Q: What does r²SCAN give for Al3Ga2Zn4 (P3m1, trigonal)?
A: The mean Bader basin volume (Zn) is 15.9 Å³, the mean Bader basin volume (Ga) is 17.7 Å³ and the mean Bader basin volume (Al) is 14.8 Å³.

Task: estimate the r²SCAN result for Fe3VTa4 (Pmmm, orthorhombic).
Answer: elastic constant (C44) 93.3 GPa, elastic constant (C55) 60.4 GPa and elastic constant (C66) 63.0 GPa

Q: What does r²SCAN give for IrCuF6 (C2/c, monoclinic)?
A: The electron mass (along c) is 2.5 m_e, the electron mass (along b) is 5.9 m_e and the electron mass (normal to the bc plane) is 14 m_e.

Task: estimate the r2SCAN+rVV10 result for Bi2Mg4RbSb (P4/mmm, tetragonal).
Answer: quadrupole coupling size (Mg) 7.41 MHz, highest NQR line (Mg) 2.18 MHz, field gradient Vzz (Bi) 10.4 ×10²¹ V/m², field gradient's asymmetry (Bi) 0.00, quadrupole coupling size (Bi) 106 MHz and highest NQR line (Bi) 17.7 MHz